Formula, Space group, System, Theory, Result
D019 Fe₃Ga, -, "substitutional Sc impurity at the Ga site, 1/6 substitution", PBEsol+DMFT, highest long-lived on-site d-electron moment in the paramagnetic (PM) phase 1.718 μ_B; largest instantaneous d-electron local moment 2.315 μ_B
ZrHfO₄, I4₁/a, -, N12, bulk modulus K 200 GPa
RbTl₂F₇, Cmmm, -, HSE, mean atomic volume 17 A^3/atom
Mg₃GaAlN₄, Cc, "neutral Ga antisite on the Al site, calculated in a cell of 36 atoms", HSE, calculated width of the largest electronic gap close to E_F 3.248 eV; calculated HOMO-LUMO gap 3.248 eV
Al₂SnO₅, Cmcm, "neutral Al vacancy defect, vs. pure elements, 48 atoms/cell", HSE, formation enthalpy 12.9 eV
Ti₄Ru₃Cu, Pmmm, "substitutional Sc impurity at the Ti site (next to 4 Cu and 4 Ru), 1/16 substitution", r²SCAN, "length of lattice vector a 3.076 Å; lattice constant b 4.336 Å; cell parameter along the c axis 8.701 Å; ⟨d_NN⟩ (dopant site, 8-fold coordination) 2.724 Å; relative change in volume per atom 0.935 %"
Zr₂MoGe₆, C222, "neutral Mo antisite on the Zr site, calculated in a cell of 36 atoms", HSE, electronic DOS in a window of about ±0.4 eV centered on the Fermi energy 0.278 states/eV per atom
Hf₄Ag₃AuCu₁₆, P-43m, -, MACE-MPA-0 (machine-learned potential), bulk modulus K 136 GPa